First-principles data

r2SCAN gives interstitial copper in diamond cubic silicon [Fd-3m] (net magnetization 0 μB (q = +1), 1 μB (q = 0)) (remark: depends on the cell's size; such values missed their lab check) a relaxation energy in charge state +1, from the equilibrium geometry of charge state 0 of 0.01 eV, a dimensionless Huang–Rhys coupling constant S for the defect relaxing in charge state +1 from its charge 0 geometry of 0.22, an effective harmonic phonon energy of the q = +1 potential energy curve in the +1/0 configuration coordinate diagram of 37 meV, a relaxation energy in charge state 0, from the equilibrium geometry of charge state +1 of 0.01 eV, a dimensionless Huang–Rhys coupling constant S for the defect relaxing in charge state 0 from its charge +1 geometry of 0.21 and an effective harmonic phonon energy of the q = 0 potential energy curve in the +1/0 configuration coordinate diagram of 36 meV. HISS gives arsenic incorporated on the oxygen sublattice in low quartz (silica) (net magnetization 1 μB (q = 0), 0 μB (q = -1)) (remark: a lower state was found; such values missed their lab check) a relaxation energy in charge state 0, from the equilibrium geometry of charge state -1 of 1.00 eV, a dimensionless Huang–Rhys coupling constant S for the defect relaxing in charge state 0 from its charge -1 geometry of 19, an effective harmonic phonon energy of the q = 0 potential energy curve in the 0/-1 configuration coordinate diagram of 41 meV, a relaxation energy in charge state -1, from the equilibrium geometry of charge state 0 of 0.99 eV, a dimensionless Huang–Rhys coupling constant S for the defect relaxing in charge state -1 from its charge 0 geometry of 18 and an effective harmonic phonon energy of the q = -1 potential energy curve in the 0/-1 configuration coordinate diagram of 42 meV. HISS gives interstitial titanium in β-silicon nitride (spin-polarized, total moment 2 μB at charge state 0 and 1 μB at charge state -1, not the lowest-energy structure but a metastable one at charge state 0) (remark: one charge is never the lowest (negative U); such values missed their lab check) a relaxation energy in charge state 0, from the equilibrium geometry of charge state -1 of 0.99 eV, a dimensionless Huang–Rhys coupling constant S for the defect relaxing in charge state 0 from its charge -1 geometry of 26, an effective harmonic phonon energy of the q = 0 potential energy curve in the 0/-1 configuration coordinate diagram of 33 meV, a relaxation energy in charge state -1, from the equilibrium geometry of charge state 0 of 0.84 eV, a dimensionless Huang–Rhys coupling constant S for the defect relaxing in charge state -1 from its charge 0 geometry of 20 and an effective harmonic phonon energy of the q = -1 potential energy curve in the 0/-1 configuration coordinate diagram of 35 meV. HISS predicts that interstitial ruthenium in sapphire (aluminum oxide) (net magnetization 0 μB (q = +2), 1 μB (q = +1)) (remark: such values missed their lab check) has a relaxation energy in charge state +2, from the equilibrium geometry of charge state +1 of 1.80 eV, a dimensionless Huang–Rhys coupling constant S for the defect relaxing in charge state +2 from its charge +1 geometry of 23, an effective harmonic phonon energy of the q = +2 potential energy curve in the +2/+1 configuration coordinate diagram of 72 meV, a relaxation energy in charge state +1, from the equilibrium geometry of charge state +2 of 1.84 eV, a dimensionless Huang–Rhys coupling constant S for the defect relaxing in charge state +1 from its charge +2 geometry of 25 and an effective harmonic phonon energy of the q = +1 potential energy curve in the +2/+1 configuration coordinate diagram of 68 meV. HISS gives lithium incorporated on the zirconium sublattice in m-zirconium dioxide (net magnetization 1 μB (q = 0), 0 μB (q = -1)) (remark: such values missed their lab check) a relaxation energy in charge state 0, from the equilibrium geometry of charge state -1 of 1.71 eV, a dimensionless Huang–Rhys coupling constant S for the defect relaxing in charge state 0 from its charge -1 geometry of 41, an effective harmonic phonon energy of the q = 0 potential energy curve in the 0/-1 configuration coordinate diagram of 38 meV, a relaxation energy in charge state -1, from the equilibrium geometry of charge state 0 of 1.72 eV, a dimensionless Huang–Rhys coupling constant S for the defect relaxing in charge state -1 from its charge 0 geometry of 41 and an effective harmonic phonon energy of the q = -1 potential energy curve in the 0/-1 configuration coordinate diagram of 38 meV. r2SCAN predicts that an oxygen-site vacancy adjacent to an oxygen-site vacancy in monoclinic gallium(III) oxide (3-fold Ga-coordinated O site (mean distance 1.87 Å) and 3-fold Ga-coordinated O site (mean distance 1.87 Å), total magnetic moment 1 μB for q = +1 and 0 μB for q = 0, metastable configuration for q = +1) (remark: one charge is never the lowest (negative U); such values missed their lab check) has a relaxation energy in charge state +1, from the equilibrium geometry of charge state 0 of 0.92 eV, a dimensionless Huang–Rhys coupling constant S for the defect relaxing in charge state +1 from its charge 0 geometry of 29, an effective harmonic phonon energy of the q = +1 potential energy curve in the +1/0 configuration coordinate diagram of 24 meV, a relaxation energy in charge state 0, from the equilibrium geometry of charge state +1 of 1.28 eV, a dimensionless Huang–Rhys coupling constant S for the defect relaxing in charge state 0 from its charge +1 geometry of 35 and an effective harmonic phonon energy of the q = 0 potential energy curve in the +1/0 configuration coordinate diagram of 31 meV. HSE06 predicts that phosphorus incorporated on the oxygen sublattice in monoclinic hafnia [P2_1/c] (at the O site with 4 Hf neighbors (average distance 2.20 Å), spin moment 0 μB in the +3 charge state and 1 μB in the +2 charge state, with the +2 charge state in a metastable structure) (remark: it has rearranged away from the named sites; one charge is never the lowest (negative U); such values missed their lab check) has a relaxation energy in charge state +3, from the equilibrium geometry of charge state +2 of 1.17 eV, a dimensionless Huang–Rhys coupling constant S for the defect relaxing in charge state +3 from its charge +2 geometry of 39, an effective harmonic phonon energy of the q = +3 potential energy curve in the +3/+2 configuration coordinate diagram of 25 meV, a relaxation energy in charge state +2, from the equilibrium geometry of charge state +3 of 1.02 eV, a dimensionless Huang–Rhys coupling constant S for the defect relaxing in charge state +2 from its charge +3 geometry of 32 and an effective harmonic phonon energy of the q = +2 potential energy curve in the +3/+2 configuration coordinate diagram of 26 meV. DD-r²SCAN gives sulfur incorporated on the silicon sublattice in 4H-silicon carbide [P6_3mc] (Si site with quasi-cubic stacking, spin magnetic moments of 0 μB in the 0 charge state and 1 μB in the -1 charge state, with the 0 state in a metastable atomic configuration) (remark: such values missed their lab check) a relaxation energy in charge state 0, from the equilibrium geometry of charge state -1 of 0.54 eV, a dimensionless Huang–Rhys coupling constant S for the defect relaxing in charge state 0 from its charge -1 geometry of 6.8, an effective harmonic phonon energy of the q = 0 potential energy curve in the 0/-1 configuration coordinate diagram of 76 meV, a relaxation energy in charge state -1, from the equilibrium geometry of charge state 0 of 0.50 eV, a dimensionless Huang–Rhys coupling constant S for the defect relaxing in charge state -1 from its charge 0 geometry of 6.8 and an effective harmonic phonon energy of the q = -1 potential energy curve in the 0/-1 configuration coordinate diagram of 68 meV. r2SCAN predicts that manganese incorporated on the gallium sublattice in alpha-gallium nitride (net magnetization 3 μB (q = +1), 4 μB (q = 0)) (remark: such values missed their lab check) has a relaxation energy in charge state +1, from the equilibrium geometry of charge state 0 of 0.54 eV, a dimensionless Huang–Rhys coupling constant S for the defect relaxing in charge state +1 from its charge 0 geometry of 10, an effective harmonic phonon energy of the q = +1 potential energy curve in the +1/0 configuration coordinate diagram of 47 meV, a relaxation energy in charge state 0, from the equilibrium geometry of charge state +1 of 0.63 eV, a dimensionless Huang–Rhys coupling constant S for the defect relaxing in charge state 0 from its charge +1 geometry of 12 and an effective harmonic phonon energy of the q = 0 potential energy curve in the +1/0 configuration coordinate diagram of 48 meV. HSE06 gives Co on Si's site in zinc-blende SiGe [F-43m] (an ordered alloy, net spin 2 μB at charge -1 and 3 μB at charge -2) (remark: such values missed their lab check) a relaxation energy in charge state -1, from the equilibrium geometry of charge state -2 of 0.08 eV, a dimensionless Huang–Rhys coupling constant S for the defect relaxing in charge state -1 from its charge -2 geometry of 5.1, an effective harmonic phonon energy of the q = -1 potential energy curve in the -1/-2 configuration coordinate diagram of 15 meV, a relaxation energy in charge state -2, from the equilibrium geometry of charge state -1 of 0.09 eV, a dimensionless Huang–Rhys coupling constant S for the defect relaxing in charge state -2 from its charge -1 geometry of 5.7 and an effective harmonic phonon energy of the q = -2 potential energy curve in the -1/-2 configuration coordinate diagram of 16 meV. HISS predicts that manganese incorporated on the zinc sublattice in wurtzite zinc oxide (net magnetization 3 μB (q = +2), 4 μB (q = +1)) (remark: from an extrapolated curve; such values missed their lab check) has a relaxation energy in charge state +2, from the equilibrium geometry of charge state +1 of 1.14 eV and a dimensionless Huang–Rhys coupling constant S for the defect relaxing in charge state +2 from its charge +1 geometry of 22. r2SCAN gives phosphorus incorporated on the oxygen sublattice in IGZO [P2/m] (ordered cations, at the O site with nearest neighbours 3 In + 1 Zn (d_avg = 2.12 Å), spin moment 1 μB in the +4 charge state and 0 μB in the +3 charge state) (remark: it has rearranged away from the named sites; one charge is never the lowest (negative U); an unsure charge correction; from an extrapolated curve; such values missed their lab check) a relaxation energy in charge state +3, from the equilibrium geometry of charge state +4 of 0.95 eV. HSE06 gives Ir on Ge's site in diamond-cubic Ge [Fd-3m] (net spin 0 μB at charge +1 and 1 μB at charge 0) (remark: such values missed their lab check) a relaxation energy in charge state +1, from the equilibrium geometry of charge state 0 of 0.10 eV, a dimensionless Huang–Rhys coupling constant S for the defect relaxing in charge state +1 from its charge 0 geometry of 9.4, an effective harmonic phonon energy of the q = +1 potential energy curve in the +1/0 configuration coordinate diagram of 11 meV, a relaxation energy in charge state 0, from the equilibrium geometry of charge state +1 of 0.06 eV, a dimensionless Huang–Rhys coupling constant S for the defect relaxing in charge state 0 from its charge +1 geometry of 5.5 and an effective harmonic phonon energy of the q = 0 potential energy curve in the +1/0 configuration coordinate diagram of 11 meV. DD-r²SCAN predicts that zirconium incorporated on the lanthanum sublattice in hexagonal lanthana [P-3m1] (spin-polarized, total moment 0 μB at charge state +1 and 1 μB at charge state 0, not the lowest-energy structure but a metastable one at charge state +1) (remark: from an extrapolated curve; such values missed their lab check) has a relaxation energy in charge state 0, from the equilibrium geometry of charge state +1 of 1.07 eV and a dimensionless Huang–Rhys coupling constant S for the defect relaxing in charge state 0 from its charge +1 geometry of 31. r2SCAN predicts that tungsten incorporated on the hafnium sublattice in ordered Hf0.5Zr0.5O2 [Pc] (net magnetization 2 μB (q = -2), 1 μB (q = -3)) (remark: one charge is never the lowest (negative U); such values missed their lab check) has a relaxation energy in charge state -2, from the equilibrium geometry of charge state -3 of 1.14 eV, a dimensionless Huang–Rhys coupling constant S for the defect relaxing in charge state -2 from its charge -3 geometry of 50, an effective harmonic phonon energy of the q = -2 potential energy curve in the -2/-3 configuration coordinate diagram of 18 meV and an effective harmonic phonon energy of the q = -3 potential energy curve in the -2/-3 configuration coordinate diagram of 16 meV.